Calculated properties

monoclinic hafnia in P21/c, Ta_Hf-Zr_Hf associate, charge 0, spin 1/2, about C1 symmetry, nucleus: Hf with 7 O at 2.04 to 2.25 Å, 3.42 Å from the atom with the most spin by DD-PBE0 on HSE06 geometries (remark: hardly checked against measurements for such a metal; the isotropic part lacks core polarization) → isotropic hyperfine coupling constant of ¹⁷⁷Hf 24.2 MHz, dipolar ¹⁷⁷Hf hyperfine coupling constant T (A∥ = a_iso + 2T) -0.49 MHz
HZO in Pc, Y_Hf-H_i associate, polar orthorhombic phase, Hf and Zr in alternate (001) planes, charge -1, spin 1/2, about C1 symmetry, nucleus: Hf with 7 O at 2.06 to 2.20 Å, 3.38 Å from the atom with the most spin by HSE06 (remark: hardly checked against measurements for such a metal; this charge is never the stable one; the isotropic part lacks core polarization) → isotropic hyperfine coupling constant of ¹⁷⁷Hf -5.83 MHz, dipolar ¹⁷⁷Hf hyperfine coupling constant T (A∥ = a_iso + 2T) 1.49 MHz